Simulation summary

Experiment gives unstrained GaP (F-43m) a smallest direct gap of 2.78 eV (298 K, at zone centre). GW (G0W0 from PBE) predicts that GaP [R-3m] (+1.5% biaxial strain in the (0001) plane, other dimensions held) has a computed direct band gap of 1.727 eV.